r2SCAN on r2SCAN+rVV10 geometries predicts that a C atom (in C2H6N; bonded to 3 H and N; one of 2 alike) of the adsorbed product of the step Ti(NMe2)4 → Ti(NMe2)3* + NMe2* on pristine p(2×2)-reconstructed Si(100) with buckled dimers (coverage 0.85 per nm²) (remark: the product may have lower forms) has a Bader charge of C (ground state) of 0.37 e, a Bader charge of C (with the core hole, counting its charge) of -0.78 e, an adsorbate's gain of Bader electrons with the core hole (which overstates the charge transfer) of 0.15 and a range of the initial-state C 1s shifts over the like atoms (highest less lowest) of 0.24 eV.